Calculated properties

methylated a-SiO2 slab modeling SiOCH, bearing 2.8 Si-CH3 groups and 1.4 OH groups per nm², butanoic acid adsorbed, cell footprint 1.45 nm², gas pressure set to 10 Pa / transition-state theory on rev-vdW-DF2//r²SCAN+rVV10 (remark: not checked against measurements; one patch of a glass that a learned potential made; the slab may have a lower form) / log10(θ) at adsorption-desorption equilibrium for the intact molecule, 250 °C, reactions ignored -5.7
bare W(110), trichloro(propyl)silane adsorbed, 1.13 nm² cell, gas at 10 Pa / transition-state theory on r²SCAN+rVV10 / log10(θ) at adsorption-desorption equilibrium for the intact molecule, 250 °C, reactions ignored -4.5